Calculated properties

FePtNi2 (I-4m2) by LDA => density of states within about 0.4 eV of the Fermi level 1.116 states/eV per atom, spin polarisation near the Fermi level -35.80 %, largest spin moment on one atom 2.907 μB
GaTiZn (P6$_{3}$/mmc, no. 194) by HSE06 => density of states within about 0.4 eV of the Fermi level 0.295 states/eV per atom, shear modulus (Hill average) 84.70 GPa, Young's modulus (Hill average) 206.1 GPa, elastic constant C11 237.4 GPa, elastic constant C12 81.98 GPa, elastic constant C13 58.09 GPa
Fe$_{3}$Ge$_{2}$Mn$_{3}$ (Pmmm, no. 47), (1,1) superlattice by r2SCAN => density of states within about 0.4 eV of the Fermi level 0.839 states/eV per atom, spin polarisation near the Fermi level -8.43 %, largest spin moment on one atom 2.716 μB
Ca$_{2}$CuGe$_{3}$Zn$_{4}$ (P$\bar{4}$m2, no. 115) by r2SCAN+SOC => density of states within about 0.4 eV of the Fermi level 0.245 states/eV per atom
Co$_{2}$Ga$_{4}$Mn (P4/mmm, no. 123) by PBEsol => density of states within about 0.4 eV of the Fermi level 0.648 states/eV per atom, spin polarisation near the Fermi level -17.35 %, largest spin moment on one atom 1.898 μB, magnetocrystalline anisotropy (positive for an easy axis) 0.009 meV/atom, magnetocrystalline anisotropy per volume (positive for an easy axis) 0.111 MJ/m³, orbital moment of the most magnetic element 0.030 μB
C$_{2}$Hf$_{2}$Si$_{2}$TiZr (Pm, no. 6), (1,1) superlattice by PBEsol => density of states within about 0.4 eV of the Fermi level 0.359 states/eV per atom
Ru2CuAl3 (Cmmm) by rMS-RPBEl => density of states within about 0.4 eV of the Fermi level 0.296 states/eV per atom
NiRhTa$_{2}$ (P2/m, no. 10), (2,2) superlattice by r2SCAN+rVV10 => density of states within about 0.4 eV of the Fermi level 0.870 states/eV per atom
As$_{5}$Sb (Cm, no. 8) by EV93 => density of states within about 0.4 eV of the Fermi level 0.152 states/eV per atom
Rh2AlGa (Fm-3m), 1 + 1 superlattice by HSEsol => density of states within about 0.4 eV of the Fermi level 0.247 states/eV per atom
BaSb$_{4}$Sr (Pm, no. 6), (1,1) superlattice by PBEsol => density of states within about 0.4 eV of the Fermi level 0.309 states/eV per atom
CdMg$_{4}$Ti$_{2}$Zn (P4/mmm, no. 123), (1,1) superlattice by r2SCAN+SOC (remark: not the ground state; doubtful: the cells may be in different spin or electronic states, so their differences needn't come from the stated change) => density of states within about 0.4 eV of the Fermi level 0.590 states/eV per atom
B$_{2}$CLa$_{2}$NRh$_{2}$ (P4mm, no. 99), (1,1) superlattice by SCAN => density of states within about 0.4 eV of the Fermi level 0.306 states/eV per atom
Hf$_{2}$Si$_{4}$TaW$_{4}$Zr (Amm2, no. 38), (1,1) superlattice by r2SCAN => density of states within about 0.4 eV of the Fermi level 0.618 states/eV per atom
Co$_{4}$SnU (F$\bar{4}$3m, no. 216) by HISS => density of states within about 0.4 eV of the Fermi level 0.441 states/eV per atom
AgLiMgY (Pmm2, no. 25), (2,2) superlattice by HSE06 (remark: doubtful: it relaxed to a cell whose proportions differ from the given one's by over 8%) => density of states within about 0.4 eV of the Fermi level 0.560 states/eV per atom
AgIn$_{2}$Ni (P$\bar{6}$m2, no. 187) by SOGGA => density of states within about 0.4 eV of the Fermi level 0.492 states/eV per atom
Ni$_{4}$Pt (I4/m, no. 87) by r2SCAN => density of states within about 0.4 eV of the Fermi level 1.147 states/eV per atom, spin polarisation near the Fermi level -72.86 %, largest spin moment on one atom 0.790 μB
Co$_{2}$Cu$_{2}$NbTi (P$\bar{3}$m1, no. 164) by rev-vdW-DF2 => density of states within about 0.4 eV of the Fermi level 0.974 states/eV per atom
C$_{3}$CrTaZr (Imm2, no. 44) by PBEsol => density of states within about 0.4 eV of the Fermi level 0.464 states/eV per atom, spin polarisation near the Fermi level 37.71 %, largest spin moment on one atom 1.917 μB
BaGeHg (P6$_{3}$/mmc, no. 194) by PBEsol+D3(BJ) => density of states within about 0.4 eV of the Fermi level 0.344 states/eV per atom
Ni$_{2}$Si$_{2}$Y (P4/nmm, no. 129) by LDA => density of states within about 0.4 eV of the Fermi level 0.515 states/eV per atom
Co$_{2}$CuFe$_{3}$Ir$_{2}$ (P4/mmm, no. 123), (2,2) superlattice by LDA => density of states within about 0.4 eV of the Fermi level 1.028 states/eV per atom, spin polarisation near the Fermi level -12.11 %, largest spin moment on one atom 2.678 μB
Y₂RuZnC (P4/mmm, no. 123) by HISS => density of states within about 0.4 eV of the Fermi level 0.233 states/eV per atom